Calculated properties

r2SCAN+rVV10 run on K2LiUSe4 in P2/m finished: theoretical smallest valence-to-conduction band separation at the same k-point = 1.07 eV, theoretical band gap including spin-orbit coupling = 0.81 eV
HSE06 run on LaInTe2 in Amm2 finished: theoretical smallest valence-to-conduction band separation at the same k-point = 0.66 eV, theoretical band gap including spin-orbit coupling = 0.44 eV, theoretical Eg^dir (with SOC) = 0.63 eV
HSE06 run on C8H14O10S2 in P21 finished: theoretical smallest valence-to-conduction band separation at the same k-point = 6.39 eV, theoretical band gap including spin-orbit coupling = 6.26 eV
r2SCAN+rVV10 run on C11H12F2N4O3 in P21 finished: theoretical smallest valence-to-conduction band separation at the same k-point = 3.58 eV
HSE06 run on MgPuI4 in P2/m finished: theoretical smallest valence-to-conduction band separation at the same k-point = 0.42 eV
GW (G₀W₀@r2SCAN) run on Zn2SnSiAs4 in I-4 finished: theoretical smallest valence-to-conduction band separation at the same k-point = 1.41 eV, Z(VBM) = 0.77, quasiparticle renormalization factor Z at the CBM = 0.78, theoretical band gap including spin-orbit coupling = 1.31 eV, theoretical Eg^dir (with SOC) = 1.31 eV
HSE06 run on Ba2Cr4GeSe10 in P-1 finished: theoretical smallest valence-to-conduction band separation at the same k-point = 1.34 eV; vs experiment: band gap = 0.64 eV (triclinic)
HSE06 run on C14H10N8S2 in P-1 finished: theoretical smallest valence-to-conduction band separation at the same k-point = 3.91 eV, theoretical band gap including spin-orbit coupling = 3.88 eV